{"formula": "Fe3CoB4", "sg": "Cm", "xc": "RPA@PBEsol", "remark": "doubtful: it includes the strain energy of another functional's geometry", "enthalpy of formation [eV atom⁻¹]": -0.22}
{"formula": "Ba2TiMnSe6 (10-10) surface", "sg": "P-3m1", "case": "18.0 Å film", "xc": "LDA", "remark": "not the ground state; doubtful", "workfunction [eV]": 4.06}
{"formula": "V2Ir3Zn", "sg": "P4/mmm", "xc": "PBEsol", "density of states within about 0.2 eV of the Fermi energy [states/eV per atom]": 0.877, "isotropic shear modulus μ (Hill approximation) [GPa]": 118.6, "VRH Young's modulus [GPa]": 309.4, "second-order elastic constant C11 [GPa]": 456.6, "second-order elastic constant C12 [GPa]": 135.1, "second-order elastic constant C13 [GPa]": 212.5}
{"formula": "NaOsO3 (001) surface", "sg": "Pnma", "case": "10.6 Å film", "xc": "TM", "density of states within about 0.2 eV of the Fermi energy [states/eV per atom]": 0.437}
{"formula": "wurtzite magnesium selenide", "case": "Ga on the Mg site (Ga_Mg), 1 in 24", "xc": "WC", "remark": "doubtful: the moment doesn't fit the electron count, so bands are partly filled on this k-mesh", "M_tot per cell [μ_B]": 0.750, "largest on-site spin moment [μ_B]": 0.203}
{"formula": "YSc8 (110) surface", "sg": "I4/mmm", "case": "20.7 Å film", "xc": "HSE06", "remark": "doubtful: it includes the strain energy of another functional's geometry", "surface energy σ [J/m2]": 1.20}
{"formula": "FeCo5", "sg": "P4/mmm", "xc": "HSE06", "computed bandgap energy [eV]": 0.00}
{"formula": "LaPdCuSn2 (010) surface", "sg": "P21/m", "case": "13.4 Å film", "xc": "HSE06", "remark": "doubtful: it includes the strain energy of another functional's geometry", "surface energy σ [J/m2]": 1.07}
{"formula": "BaAgVTe3 (001) surface", "sg": "P21/m", "case": "9.5 Å film", "xc": "HSE06", "largest on-site spin moment [μ_B]": 2.208}
{"formula": "La5Ga2", "sg": "C2/c", "case": "(001) surface, 8.7 Å film", "xc": "r2SCAN", "remark": "doubtful: the cells may differ in a second way, such as a distortion that only some of them made, so their differences needn't come from the stated change", "density of states within about 0.2 eV of the Fermi energy [states/eV per atom]": 1.156}
{"formula": "Ba2Ti2O5", "sg": "P4/mmm", "case": "neutral vacant Ba site (Va_Ba) (8-fold site), 36-atom cell, from the pure elements", "xc": "r2SCAN+SOC", "remark": "doubtful: it includes the strain energy of another functional's geometry", "E_f [eV]": 3.66}
{"formula": "Pd2Co3NiSn8", "sg": "P1", "xc": "HSE06", "computed bandgap energy [eV]": 0.00}
{"formula": "barium zirconium oxide", "sg": "I4/mcm", "case": "Cr on the Zr site (Cr_Zr), 1 in 8", "xc": "MGGAC", "M_tot per cell [μ_B]": 1.995, "largest on-site spin moment [μ_B]": 2.096}
{"formula": "Ti2ZnN", "sg": "P63/mmc", "case": "Pb substituting for Ti, 1 in 16", "xc": "optPBE-vdW", "density of states within about 0.4 eV of the Fermi energy [states/eV per atom]": 0.540}
{"formula": "Fe3Ni2", "sg": "Pmna", "case": "(100) surface, 8.0 Å film", "xc": "PBEsol", "density of states within about 0.2 eV of the Fermi energy [states/eV per atom]": 1.079, "DOS spin polarization near EF [%]": -55.04, "largest on-site spin moment [μ_B]": 2.724}
{"formula": "MgY2HfO6", "sg": "P21/c", "case": "neutral vacant Y site (Va_Y), 40-atom cell", "xc": "HISS", "computed maximum gap around the Fermi energy [eV]": 4.269, "computed HOMO-LUMO gap [eV]": 2.256, "M_tot per cell [μ_B]": 3, "largest on-site spin moment [μ_B]": 0.826}